{"compound": "Mg6CuGa", "space_group": "Amm2", "system": "+1.5% [100]/[010] shear strain", "method": "DFT-PBEsol", "remark": "doubtful: the k-mesh, or the interpolation on it, may be too coarse", "near-Fermi-level density of states (DOS, window half-width ≈ 0.2 eV) [states/eV per atom]": 0.292}
{"compound": "Co8Pt", "space_group": "I4/mmm", "system": "+1% [110] uniaxial strain", "method": "DFT-PBEsol", "cell volume per atom [A^3/atom]": 11.0}
{"compound": "Co6AgAl2", "space_group": "Fmmm", "method": "PET-OMat-S (machine-learned potential)", "wavenumber of the lowest-lying optical phonon at the Brillouin zone centre (negative if imaginary) [cm-1]": 121.4}
{"compound": "SrPd2Si2", "space_group": "P4/nmm", "method": "DFT (LDA)", "near-Fermi-level density of states (DOS, window half-width ≈ 0.2 eV) [states/eV per atom]": 0.465}
{"compound": "Mo4CrSi3", "space_group": "I4/mcm", "system": "biaxially strained by -0.5% in the (100) plane", "method": "MACE-MPA-0 (machine-learned potential)", "cell volume per atom [A^3/atom]": 13.6}
{"compound": "MnNi2Mg3", "space_group": "P4/mmm", "method": "DFT (LDA)", "remark": "not the ground state", "calculated bandgap [eV]": 0.00}
{"compound": "Co2NiPt2", "space_group": "R3m", "method": "EAM (force field)", "remark": "without LO-TO splitting", "highest optical phonon frequency at Γ [cm-1]": 271}
{"compound": "Mn6S4SeTe", "space_group": "Cm", "system": "+1.5% axial strain along [001] at fixed cross-section", "method": "DFT-r2SCAN", "remark": "not the ground state", "largest local spin magnetic moment μ_spin [μ_B]": 4.541}